DFT results

formula	space group	system	functional	defect formation energy E^f for a mid-gap Fermi level [eV]
Hf$_3$O$_8$Sr$_2$	C2/m	N at the O position, Wyckoff 4i, x = 0.1, y = 0, z = 0.41, growth conditions giving the defect its lowest formation energy	r²SCAN with HSE06 band edges	1.32